formula, functional, remark, out-of-plane static ε_r of the film
AlF₃(11-20) [R-3c] on top of Ru(10-10) [P6₃/mmc], r2SCAN+rVV10, this method missed its lab check, 4.77
BaZrO₃(100) [Pm-3m] on top of Au(100) [Fm-3m], r2SCAN+rVV10, it rests on a soft mode; this method missed its lab check, 49.3